{"formula": "C₆H₈BrNO", "sg": "P2₁/c", "xc": "r²SCAN+rVV10", "EFG tensor eigenvalue Vzz for O [×10²¹ V/m²]": 14.8, "O quadrupolar asymmetry parameter ηQ": 0.81, "unsigned quadrupole coupling constant (QCC) of O [MHz]": 9.16, "highest NQR transition frequency for O [MHz]": 2.50, "EFG tensor eigenvalue Vzz for N [×10²¹ V/m²]": 2.40, "N quadrupolar asymmetry parameter ηQ": 0.21}
{"formula": "MgHf₂Zr₂", "sg": "Cmcm", "xc": "r2SCAN", "EFG tensor eigenvalue Vzz for Mg [×10²¹ V/m²]": -0.86, "Mg quadrupolar asymmetry parameter ηQ": 0.18, "unsigned quadrupole coupling constant (QCC) of Mg [MHz]": 4.12, "highest NQR transition frequency for Mg [MHz]": 1.23, "EFG tensor eigenvalue Vzz for Hf [×10²¹ V/m²]": 9.43, "Hf quadrupolar asymmetry parameter ηQ": 0.70}
{"formula": "La₆CoRhPt₂", "sg": "R3", "xc": "r2SCAN", "lightness (L*)": 77, "a*": 0.00, "colour coordinate b*": 3, "metric chroma C*ab": 3}
{"formula": "CuAu₇Ga₂Sb₂", "sg": "I4/mmm", "xc": "r2SCAN", "4p-projected electron count per Ga site in the occupied bands": 2.1, "EF-referenced center of mass of the occupied Ga 4p partial DOS [eV]": -3.43, "5s-projected electron count per Sb site in the occupied bands": 1.9, "EF-referenced center of mass of the occupied Sb 5s partial DOS [eV]": -9.23, "5p-projected electron count per Sb site in the occupied bands": 3.3, "EF-referenced center of mass of the occupied Sb 5p partial DOS [eV]": -3.44}
{"formula": "SrRhAl₂", "sg": "Cmcm", "xc": "r2SCAN", "calculated band gap [eV]": 0.00}
{"formula": "Sr₂PtIrN₂", "sg": "Pmmm", "xc": "r2SCAN", "Fermi-level DOS projected onto Sr 4d orbitals (per eV per Sr atom)": 0.16, "Fermi-level DOS projected onto Pt 5d orbitals (per eV per Pt atom)": 0.35, "Fermi-level DOS projected onto Ir 5d orbitals (per eV per Ir atom)": 0.40, "Fermi-level DOS projected onto N 2p orbitals (per eV per N atom)": 0.25}
{"formula": "Cs₂Cd₂Te₂Se", "sg": "C2/m", "xc": "r²SCAN+rVV10", "effective mass of holes in the b direction [m0]": 0.43, "hole effective mass at 15 degrees from the direction perpendicular to the ab plane [m0]": 2.0, "valence-band hole effective mass at an angle of 15° to a [m0]": 12}
{"formula": "SrMnOSe", "sg": "P21/m", "xc": "r2SCAN", "C44 [GPa]": 17.8, "C55 [GPa]": 21.7, "C66 [GPa]": 22.8, "C15 [GPa]": -8.1, "C25 [GPa]": 10.9, "C35 [GPa]": -5.8}
{"formula": "ScPtIn", "sg": "P6̄2m", "xc": "r2SCAN", "C11 [GPa]": 188, "C12 [GPa]": 112, "C13 [GPa]": 105, "C33 [GPa]": 116, "C44 [GPa]": 50.9}
{"formula": "SrLaAgSe₃", "sg": "Pnma", "xc": "r²SCAN+rVV10", "atomic volume [Å³ per atom]": 27.3}
{"formula": "Cs₃PdH₅", "sg": "P4/mbm", "xc": "r2SCAN", "dE_g/dP [meV/GPa]": -140, "calculated bandgap volume deformation potential αV [eV]": 1.94, "calculated direct-gap volume deformation potential aV [eV]": 1.59, "K [GPa]": 13.8}
{"formula": "Ba₁₅SrCa₄", "sg": "P4/mmm", "xc": "r2SCAN", "NN Ba–Ba separation [Å]": 4.23, "first-neighbor distance r(Ba–Ca) [Å]": 4.24, "first-neighbor distance r(Ba–Sr) [Å]": 4.36}